LDA (VWN) predicts that NiHfSi2 [Pmn21] (under biaxial strain of +0.5% in the (001) plane) has an average DOS within approximately ±0.2 eV of the Fermi level of 0.295 states/eV per atom.